Relaxed structures from a DFT study of an O vacancy near the interface of amorphous Al2O3 on bixbyite In2O3(001)

They can include metastable forms and reference structures, such as a clean host or a free molecule. Learned potentials proposed many of the starting structures, and made any amorphous part.

A periodic cell (Al88In96O275), relaxed in HSE06:
459
Lattice="10.1571 10.1571 0 -10.1571 10.1571 0 0 0 26.5713" pbc="T T T"
O -0.594 13.399 0.002
O -3.706 4.044 0.129
O 1.886 4.368 0.128
O -3.747 14.244 0.153
O -6.275 9.551 0.315
O 3.947 9.556 0.331
O 1.936 14.642 0.255
In 2.842 7.672 0.845
In -7.46 7.819 0.943
In -2.299 2.711 1.117
In 0.098 4.938 1.073
In 0.249 9.806 1.075
In -2.315 12.886 1.122
In 0.097 15.108 1.12
In 0.218 20 1.088
In 2.716 2.793 1.25
In -2.556 7.767 1.167
In 7.631 7.771 1.173
In -4.863 10.767 1.226
In -4.806 5.459 1.274
In 5.308 5.538 1.318
In 5.315 10.756 1.257
In 2.72 12.96 1.252
O -0.846 1.252 2.095
O -3.851 9.119 2.127
O -0.832 11.393 2.082
O 1.211 16.602 2.147
O 1.168 6.373 2.155
O 6.335 9.114 2.164
O -5.971 14.21 2.22
O 4.196 14.226 2.244
O -6.146 6.826 2.324
O 1.76 9.121 2.371
O -8.419 9.183 2.413
O -1.423 4.134 2.477
O -3.366 6.355 2.532
O -1.071 8.665 2.457
O -6.475 11.505 2.536
O -1.417 14.288 2.491
O -3.32 16.516 2.536
O -1.056 18.837 2.483
O 4.051 6.779 2.588
O 3.664 11.521 2.556
O -3.654 11.913 2.615
O 6.502 11.918 2.628
O 1.375 3.632 2.666
O 1.372 13.807 2.686
In -2.32 10.295 3.311
In 7.83 10.296 3.335
In 2.661 15.423 3.324
In 2.656 5.254 3.354
In 0.504 7.744 3.624
In -0.174 2.684 3.68
In -4.63 7.785 3.675
In 5.547 7.784 3.738
In -0.174 12.825 3.678
In 0.499 17.926 3.659
In -5.237 12.86 3.758
In 4.915 12.855 3.776
In -7.478 10.327 3.995
In 2.671 10.3 3.973
In -2.354 5.237 4.063
In -2.351 15.394 4.074
O 1.358 1.712 4.834
O -1.048 6.819 4.799
O -6.144 8.738 4.765
O 4.019 8.777 4.811
O -3.356 9.205 4.845
O 1.358 11.859 4.828
O -3.709 13.849 4.829
O 6.449 13.854 4.831
O -1.03 16.978 4.815
O 3.666 4.131 4.923
O 1.723 6.364 4.908
O 6.812 9.21 4.882
O -1.408 11.438 4.861
O 8.755 11.445 4.868
O 3.662 14.315 4.914
O 1.743 16.53 4.887
O -3.833 6.453 5.234
O -8.892 9.126 5.208
O 1.252 9.114 5.185
O -0.944 4.043 5.257
O 6.359 6.443 5.273
O -6.049 11.5 5.269
O 4.107 11.518 5.283
O -0.94 14.197 5.26
In 0.162 0.508 6.223
In -2.373 2.71 6.232
In 2.694 2.711 6.234
In 0.161 5.599 6.228
In -7.477 7.791 6.223
In -2.391 7.793 6.203
In 2.674 7.794 6.22
In 7.774 7.794 6.231
In -4.918 9.979 6.207
In 5.227 9.991 6.229
In 0.164 10.656 6.213
In -2.373 12.862 6.227
In 2.691 12.868 6.225
In -4.93 15.067 6.247
In 5.227 15.072 6.243
In 0.168 15.751 6.226
O 1.274 4.059 7.212
O 4.101 6.449 7.202
O -6.053 6.451 7.202
O -0.966 9.131 7.175
O -3.81 11.528 7.181
O 6.351 11.535 7.19
O 1.278 14.214 7.207
O -0.959 19.291 7.186
O -6.505 9.218 7.547
O -1.032 1.738 7.638
O -3.354 4.136 7.56
O -1.419 6.374 7.555
O -3.74 8.763 7.616
O 6.415 8.771 7.637
O 3.643 9.213 7.567
O -8.434 11.449 7.587
O 1.72 11.446 7.584
O -1.033 11.89 7.632
O -3.352 14.285 7.562
O -1.41 16.527 7.565
O 1.346 16.982 7.649
O 1.342 6.829 7.658
O -6.125 13.832 7.681
O 4.032 13.834 7.675
In 2.686 5.255 8.435
In -2.395 10.334 8.397
In 7.763 10.337 8.406
In 2.69 15.408 8.434
In -5.286 7.805 8.748
In 0.504 2.715 8.764
In -0.203 7.795 8.762
In 4.865 7.805 8.755
In -4.578 12.869 8.775
In 0.503 12.867 8.758
In 5.577 12.873 8.777
In -0.198 17.948 8.766
In -2.381 5.256 9.091
In -7.475 10.332 9.108
In 2.678 10.331 9.113
In -2.383 15.41 9.092
O -3.739 6.833 9.833
O 6.416 6.83 9.835
O -1.037 3.673 9.872
O 1.328 8.768 9.9
O -1.431 9.221 9.929
O 8.729 9.22 9.934
O -3.36 11.45 9.936
O 6.797 11.453 9.943
O -6.135 11.896 9.933
O 4.023 11.896 9.933
O -1.037 13.826 9.868
O 1.333 18.926 9.891
O 1.714 4.138 9.986
O 3.637 6.395 9.966
O 1.714 14.292 9.98
O 3.639 16.553 9.962
O -3.782 4.076 10.302
O -0.961 6.442 10.33
O -6.068 9.161 10.315
O 4.085 9.161 10.328
O -3.784 14.231 10.303
O -0.963 16.598 10.332
O 1.256 1.372 10.355
O 1.255 11.529 10.355
In -2.373 2.721 11.281
In 2.682 2.693 11.343
In 0.143 4.888 11.301
In -4.907 5.615 11.273
In 5.248 5.613 11.275
In -7.471 7.829 11.298
In -2.43 7.801 11.27
In 2.684 7.828 11.304
In 7.725 7.8 11.271
In 0.12 10.006 11.3
In -4.958 10.698 11.319
In 5.2 10.698 11.322
In 2.684 12.848 11.341
In -2.374 12.877 11.277
In 0.142 15.041 11.297
In 0.12 20.164 11.301
O -3.866 9.147 12.221
O 6.293 9.146 12.226
O -6.021 14.203 12.172
O 4.138 14.203 12.165
O 1.236 16.59 12.344
O -0.983 1.376 12.379
O 1.237 6.433 12.357
O -0.983 11.534 12.375
O -1.401 4.127 12.635
O -3.358 6.377 12.596
O -1.063 8.78 12.63
O -3.737 11.975 12.632
O 6.422 11.974 12.637
O -1.402 14.283 12.633
O -3.359 16.532 12.598
O -1.064 18.936 12.631
O -6.129 6.88 12.68
O 4.027 6.878 12.685
O -8.481 9.192 12.658
O 1.676 9.195 12.667
O 1.357 13.811 12.745
O 1.359 3.656 12.751
O -6.537 11.47 12.842
O 3.622 11.47 12.844
In 2.739 5.276 13.389
In -2.484 10.291 13.424
In 7.675 10.288 13.43
In 2.737 15.432 13.374
In 0.388 7.757 13.788
In 0.384 17.905 13.782
In -0.163 2.731 13.909
In 5.521 7.749 13.919
In -4.637 7.75 13.917
In -5.241 12.892 13.851
In -0.163 12.888 13.906
In 4.919 12.89 13.854
In -2.288 5.314 14.14
In -2.288 15.469 14.14
In -7.595 10.217 14.273
In 2.57 10.217 14.278
O 3.826 4.251 14.818
O 3.819 14.405 14.805
O -1.241 6.985 14.854
O -3.174 8.957 14.872
O 6.98 8.956 14.881
O -1.245 17.139 14.858
O 4.168 9.045 14.983
O -5.992 9.05 14.975
O 1.052 1.397 15.069
O -3.443 3.568 15.084
O 1.055 11.555 15.068
O -3.446 13.731 15.082
O -4.04 6.146 15.242
O 6.122 6.153 15.25
O -1.484 11.277 15.199
O 8.671 11.274 15.204
O -4.362 11.406 15.205
O 5.795 11.401 15.214
O 2.126 16.423 15.243
O -0.823 4.157 15.325
O 2.147 6.272 15.266
O -0.822 14.311 15.325
O 1.107 8.886 15.449
O 1.099 19.043 15.433
Al -2.907 12.161 15.78
Al 7.249 12.156 15.788
Al -2.161 8.064 15.939
Al 7.986 8.055 15.949
Al -0.026 0.158 16.084
Al -5.382 10.291 16.077
Al -0.02 10.321 16.081
Al 4.78 10.283 16.087
Al -4.138 4.739 16.242
O -6.823 11.31 16.248
O 3.338 11.304 16.247
Al -4.141 14.899 16.244
Al 3.045 4.921 16.289
Al 3.043 15.077 16.273
O 1.591 3.854 16.411
O 1.593 14.009 16.418
Al 1.909 2.074 16.712
Al 0.046 4.763 16.711
Al 1.658 7.286 16.674
Al 1.916 12.229 16.711
Al 0.047 14.92 16.709
Al 1.655 17.447 16.652
O -1.021 9.053 16.914
O -1.026 19.201 16.917
O 4.626 14.245 17.112
O -5.532 14.26 17.129
O 0.092 6.494 17.19
O 0.099 16.649 17.191
O -2.709 4.873 17.392
O -3.093 7.602 17.357
O 7.052 7.599 17.374
O -2.714 15.032 17.397
O 0.632 1.059 17.521
O 0.646 11.207 17.52
O -2.861 12.217 17.549
O -4.591 9.891 17.577
O 5.555 9.887 17.599
O 7.297 12.207 17.561
O 2.84 16.269 17.626
O 2.825 6.1 17.66
O 1.453 18.64 18.018
O 1.457 8.463 18.061
O -0.406 3.927 18.309
O -0.403 14.084 18.305
Al -2.172 3.472 18.404
Al -2.571 6.317 18.397
Al -0.309 8.13 18.354
Al -2.17 13.629 18.405
Al -2.58 16.469 18.412
Al -0.3 18.275 18.352
O 2.445 2.77 18.459
O 2.457 12.909 18.458
Al 4.171 13.349 18.549
Al -4.308 8.292 18.569
Al 5.842 8.287 18.592
Al -5.995 13.357 18.559
Al -3.652 10.97 18.701
Al 6.506 10.964 18.719
O -6.018 7.979 18.965
O 4.133 7.964 19.002
Al 1.085 3.574 19.339
Al -7.559 8.699 19.336
Al -9.4 10.841 19.257
Al 0.764 10.842 19.256
Al 1.097 13.733 19.326
Al 3.335 6.191 19.413
O -3.947 6.591 19.401
O 6.211 6.59 19.432
O -1.263 6.949 19.449
Al 2.595 8.687 19.386
O -5.145 11.969 19.369
O 5.014 11.97 19.394
Al 3.342 16.36 19.38
O -1.262 17.094 19.453
O -3.345 9.411 19.586
O 6.808 9.405 19.606
O -0.424 9.53 19.599
O 4.287 14.714 19.641
O -0.424 19.678 19.602
O -3.231 3.894 19.72
O 4.279 4.557 19.67
O -7.697 10.407 19.742
O -3.22 14.063 19.73
O 2.46 10.399 19.785
O -2.439 11.605 20.031
O 7.719 11.597 20.058
O 0.304 12.333 20.133
O 0.294 2.171 20.151
O 1.863 4.876 20.245
O 1.886 15.03 20.22
O 2.11 17.475 20.296
O 2.136 7.321 20.387
Al -4.224 5.303 20.584
Al -1.928 9.829 20.642
Al -4.215 15.457 20.613
Al 8.233 9.809 20.656
Al -6.222 11.152 20.752
Al 3.919 11.166 20.784
Al -3.677 12.715 20.912
Al 6.454 12.715 20.914
O -5.883 6.247 21.203
Al -1.611 6.785 21.25
O 4.279 6.224 21.264
Al -1.591 16.917 21.258
Al 3.696 4.216 21.43
Al 3.67 14.401 21.395
Al -0.961 2.235 21.508
Al -0.91 12.42 21.504
O -7.065 12.616 21.465
O 3.085 12.628 21.507
Al 1.667 16.32 21.629
O -2.857 5.665 21.725
Al 1.661 6.117 21.667
O -6.411 9.485 21.748
O -4.63 11.379 21.726
O 5.509 11.366 21.745
O 7.892 8.347 21.799
O -2.28 8.375 21.788
O 3.724 9.456 21.816
O -4.707 14.088 21.794
O 5.426 14.097 21.776
O -2.85 15.816 21.763
O -0.113 6.122 22.001
O -0.989 10.701 21.984
O 9.141 10.674 22.014
O -0.097 16.261 21.991
O -2.439 2.931 22.112
O -2.405 13.078 22.107
Al -6.174 7.711 22.171
Al 3.968 7.685 22.229
O 0.099 3.372 22.445
O 0.141 13.536 22.441
Al 1.764 2.774 22.708
O 2.457 4.602 22.685
O 2.464 14.833 22.657
O -8.683 11.071 22.84
Al 1.808 13.014 22.796
O 2.402 17.518 22.86
O 2.423 7.268 22.978
O 1.491 11.123 22.975
Al -3.243 4.237 23.08
Al -3.173 14.374 23.09
Al -7.231 10.131 23.173
Al 2.928 10.142 23.228
Al -3.243 8.326 23.33
Al -0.004 0.064 23.386
Al -0.235 4.932 23.362
Al 6.977 8.291 23.357
Al -0.036 10.289 23.389
Al -0.149 15.092 23.389
O -4.95 7.745 23.468
O 5.238 7.689 23.523
Al 5.721 11.347 23.491
Al -4.452 11.373 23.476
O 0.026 8.61 23.899
O 6.893 10.013 23.99
O -3.274 10.054 23.977
O 0.107 18.725 23.956
O -6.077 11.09 24.083
O 4.095 11.074 24.134
O -1.743 4.694 24.157
O -4.053 5.392 24.167
O -4.039 12.921 24.162
O 6.136 12.897 24.165
O -1.668 14.806 24.166
O -3.963 15.471 24.25
O -2.257 7.398 24.425
O -2.183 17.513 24.439
O 1.621 3.007 24.501
O 0.908 5.822 24.516
Al 1.558 7.785 24.496
Al 1.763 17.88 24.545
O -7.685 9.386 24.649
O 1.59 13.346 24.567
O 0.875 16.051 24.55
O 2.525 9.288 24.67
O -0.664 1.039 24.772
O -0.692 11.244 24.776
Al -5.344 6.371 24.888
Al 4.998 6.397 24.888
Al 2.224 4.649 24.996
O 4.005 4.841 25.179
Al 2.3 15.03 25.156
Al -2.698 5.811 25.262
O 4.073 14.772 25.254
Al -2.574 15.927 25.297
Al -0.817 7.828 25.409
Al 7.93 10.505 25.385
Al -2.258 10.551 25.38
Al -0.688 17.941 25.412
Al -4.927 13.59 25.528
O 3.14 17.016 25.474
Al 0.447 2.229 25.598
Al 0.449 12.433 25.588
Al 5.246 13.475 25.564
Al -6.943 10.692 25.719
Al 3.242 10.667 25.764
O 0.804 8.04 26.221
O -4.161 6.736 26.285
O 6.101 6.766 26.302
O 8.614 9.147 26.317
O -1.594 9.191 26.319
O 0.891 18.26 26.335
O 4.207 12.228 26.425
O -5.977 12.287 26.354
O -0.609 3.23 26.533
O -1.409 6.363 26.529
O -8.578 11.33 26.544
O 1.59 11.337 26.5
O 6.961 11.344 26.52
O -3.231 11.379 26.517
O -1.315 16.503 26.559
